Computed values

freestanding ZrO2 membrane with (101) faces and 8 cation layers, derived from the polar oIII polymorph (Pca2_1), polar axis along c, 3 H2O adsorbed on each surface per 37 Å² cell
functional: r²SCAN+rVV10
remark: not checked against measurements; includes the effect of the field from its faces' net charge; it may have no barrier to the lower form; only metastable
excess stress per surface in the direction of the 5.06 Å cell edge (positive values tensile): -1.10 N/m
excess stress per surface transverse to the 5.06 Å cell edge (positive values tensile): -0.31 N/m
absolute excess shear stress per surface along the 5.06 Å lattice vector: 0.64 N/m